First-principles data

1. TaC [Fm-3m], free-standing 1.16 nm thick (111) film, 9 atomic layers, both faces Ta-terminated, 300 K, current along [1-21]: RPBE on rescaled r²SCAN geometries (remark: not checked against measurements) ballistic Landauer conductance per unit width at μ − EF = -0.2 eV 7.38 G₀/nm, ballistic Landauer conductance per unit width at μ − EF = -0.1 eV 5.49 G₀/nm, ballistic Landauer conductance per unit width at μ − EF = +0.1 eV 8.12 G₀/nm, ballistic Landauer conductance per unit width at μ − EF = +0.2 eV 8.98 G₀/nm
2. palladium silicide PdSi [Pnma, No. 62], freestanding 1.68-nm-thick (100)-oriented thin film, 24 atomic layers thick, terminated on each side by Si 0.97 Å above the next Pd plane before relaxation, current in the [010] direction at 300 K: RPBE on rescaled r²SCAN geometries (remark: not checked against measurements) ballistic conductance normalised to width 8.79 G₀/nm, ballistic Landauer conductance per cross-sectional area G/A 0.402 ×10¹⁵ S/m², ballistic conductance per unit area normalised by its bulk value 0.827, relative conductivity σ/σ_bulk (constant-τ approximation, same τ for both) 0.542
3. ZrSi2 [Cmcm], free-standing 0.55 nm thick (001) film, 3 atomic layers, 300 K, current along [100]: PBEsol + non-self-consistent spin-orbit coupling on rescaled r²SCAN geometries (remark: not checked against measurements) ballistic conductance normalised to width 5.21 G₀/nm, ballistic Landauer conductance per cross-sectional area G/A 0.741 ×10¹⁵ S/m², ballistic conductance per unit area normalised by its bulk value 2.18, relative conductivity σ/σ_bulk (constant-τ approximation, same τ for both) 1.89
4. Os-Al compound OsAl [Pm-3m, No. 221], freestanding 2.97-nm-thick (110)-oriented thin film, 14 atomic layers thick, [001] transport direction, T = 300 K: PBEsol on rescaled r²SCAN geometries (remark: not checked against measurements) ballistic conductance normalised to width 45.3 G₀/nm, ballistic Landauer conductance per cross-sectional area G/A 1.18 ×10¹⁵ S/m², ballistic conductance per unit area normalised by its bulk value 0.936, relative conductivity σ/σ_bulk (constant-τ approximation, same τ for both) 0.782
5. WC [P-6m2], free-standing 0.71 nm thick (0001) film, 5 atomic layers, both faces W-terminated, with 6.8 H atoms/nm² adsorbed in an ordered layer on the top face, 300 K, current along [1-100]: PBEsol on rescaled r²SCAN geometries (remark: not checked against measurements) ballistic Landauer conductance per unit width at μ − EF = -0.2 eV 5.90 G₀/nm, ballistic Landauer conductance per unit width at μ − EF = -0.1 eV 6.47 G₀/nm, ballistic Landauer conductance per unit width at μ − EF = +0.1 eV 6.50 G₀/nm, ballistic Landauer conductance per unit width at μ − EF = +0.2 eV 6.05 G₀/nm
6. niobium arsenide NbAs [I4_1md, No. 109], freestanding 1.13-nm-thick (112)-oriented thin film, [1-10] transport at 300 K, asymmetrically terminated film of 10 atomic planes, Nb-terminated top side decorated with ordered N adatoms at an areal density of 3.2 nm⁻²: PBEsol on rescaled r²SCAN geometries (remark: not checked against measurements; functionals differ widely on its moments) ballistic Landauer conductance per unit width at μ − EF = -0.2 eV 2.43 G₀/nm, ballistic Landauer conductance per unit width at μ − EF = -0.1 eV 1.84 G₀/nm, ballistic Landauer conductance per unit width at μ − EF = +0.1 eV 2.27 G₀/nm, ballistic Landauer conductance per unit width at μ − EF = +0.2 eV 2.38 G₀/nm
7. niobium phosphide NbP [I4_1md, No. 109], freestanding 0.67-nm-thick (100)-oriented thin film, 4 atomic layers thick, top surface covered by an ordered nitrogen overlayer at 2.6 atoms nm⁻², T = 300 K, current ∥ [010]: r²SCAN (remark: not checked against measurements; magnetic here, unlike the bulk, perhaps spuriously; functionals differ widely on its moments) ballistic conductance normalised to width 3.03 G₀/nm, ballistic Landauer conductance per cross-sectional area G/A 0.350 ×10¹⁵ S/m², ballistic conductance per unit area normalised by its bulk value 5.81, relative conductivity σ/σ_bulk (constant-τ approximation, same τ for both) 2.54, percentage of ballistic conductance carried by majority-spin electrons 40 %, ballistic conductance normalized to the clean-film value in the same crystallographic direction 0.741
8. W [Im-3m, No. 229], freestanding 4.94-nm-thick (110)-oriented thin film, 22 atomic layers thick, [001] transport direction, T = 300 K: PBEsol + non-self-consistent spin-orbit coupling on rescaled r²SCAN geometries (remark: not checked against measurements) ballistic conductance normalised to width 59.2 G₀/nm, ballistic Landauer conductance per cross-sectional area G/A 0.934 ×10¹⁵ S/m², ballistic conductance per unit area normalised by its bulk value 1.05, relative conductivity σ/σ_bulk (constant-τ approximation, same τ for both) 0.954
9. Mo [Im-3m, No. 229], freestanding 1.18-nm-thick (111)-oriented thin film, 13 atomic layers thick, top surface covered by an ordered nitrogen overlayer at 5.8 atoms nm⁻², T = 300 K, current ∥ [10-1]: PBEsol on rescaled r²SCAN geometries (remark: not checked against measurements) ballistic conductance normalised to width 7.13 G₀/nm, ballistic Landauer conductance per cross-sectional area G/A 0.471 ×10¹⁵ S/m², ballistic conductance per unit area normalised by its bulk value 0.381, relative conductivity σ/σ_bulk (constant-τ approximation, same τ for both) 0.113, ballistic conductance normalized to the clean-film value in the same crystallographic direction 0.925
10. tantalum nitride Ta2N [P-3m1, No. 164], freestanding 0.98-nm-thick (0001)-oriented thin film, 6 atomic layers thick, terminated on each side by Ta 1.26 Å above the next N plane before relaxation, current in the [11-20] direction at 300 K: r²SCAN (remark: not checked against measurements) ballistic conductance normalised to width 7.42 G₀/nm, ballistic Landauer conductance per cross-sectional area G/A 0.587 ×10¹⁵ S/m², ballistic conductance per unit area normalised by its bulk value 0.835, relative conductivity σ/σ_bulk (constant-τ approximation, same τ for both) 0.656
11. Pt-Al compound PtAl [P2_13, No. 198], freestanding 1.22-nm-thick (100)-oriented thin film, ordered adsorption of 4.2 Cl atoms per nm² on the upper surface of a film 10 atomic layers thick, both surfaces ending in Al/Pt and cut 0.92 Å above the next Al/Pt layer, current flow at 300 K along the in-plane <100> direction that conducts better: PBEsol on rescaled r²SCAN geometries (remark: not checked against measurements) ballistic Landauer conductance per unit width at μ − EF = -0.2 eV 5.37 G₀/nm, ballistic Landauer conductance per unit width at μ − EF = -0.1 eV 3.52 G₀/nm, ballistic Landauer conductance per unit width at μ − EF = +0.1 eV 4.74 G₀/nm, ballistic Landauer conductance per unit width at μ − EF = +0.2 eV 4.92 G₀/nm
12. Pt-Al compound Pt2Al3 [P-3m1, No. 164], freestanding 1.06-nm-thick (01-12)-oriented thin film, 15 atomic layers thick, [2-1-10] transport direction, T = 300 K: PBEsol on rescaled r²SCAN geometries (remark: not checked against measurements) ballistic conductance normalised to width 6.56 G₀/nm, ballistic Landauer conductance per cross-sectional area G/A 0.482 ×10¹⁵ S/m², ballistic conductance per unit area normalised by its bulk value 0.992, relative conductivity σ/σ_bulk (constant-τ approximation, same τ for both) 0.753